Simulation summary

the (1 0 11)[010] symmetric tilt grain boundary in C11b WSi2 by PBEsol (remark: not checked against measurements) -> γ_GB 2.301 J m⁻²